Within TASK, neutral hydrogen at an interstitial site in BaTi2AlO6 (barium titanium aluminum oxide) in Cm, No. 8 (30 atoms per supercell) is found to have a net spin moment of the cell of 2 μB and a largest spin moment on one atom of 0.746 μB. Within r2SCAN, a platinum substitutional on vanadium in spinel ZnV2O4 (1 of 8 replaced) (remark: not the ground state) is found to have a density of states within about 0.4 eV of the Fermi level of 0.406 states/eV per atom, a spin polarisation near the Fermi level of 73.19 %, a net spin moment of the cell of 13.91 μB and a largest spin moment on one atom of 1.890 μB. A neutral vacancy on the palladium sublattice (site 5 of 5) in Pd-Au-Bi compound Pd14AuBi in P4/mmm, No. 123 (32 atoms per supercell) was studied in r2SCAN, where its mean outward shift of the defect site's first shell of neighbours equals -0.044 Å and its largest shift of a host atom equals 0.083 Å. A tellurium substitutional on sulfur in Pt2AgS4 (platinum silver sulfide) in I41/amd, No. 141 (1 of 16 replaced) was studied in rev-vdW-DF2, where its density of states within about 0.4 eV of the Fermi level equals 0.496 states/eV per atom. Within r2SCAN+rVV10, C2 Co3 O10 Se2 in C2/m, No. 12 is found to have a largest spin moment on one atom of 2.649 μB. Within r2SCAN, Al2 As1 In1 P2 in P63mc, No. 186 is found to have a lattice constant a of 4.001 Å and a lattice constant c of 19.87 Å. Cd2 Ge1 P4 Si1 in I-4, No. 82 was studied in HSE06, where its calculated band gap equals 2.13 eV. Within HSE06, a nanosheet of Ca2PbBr6 (calcium lead bromide) is found to have a calculated widest gap near the Fermi level of 4.503 eV and a calculated gap between filled and empty levels of 4.503 eV.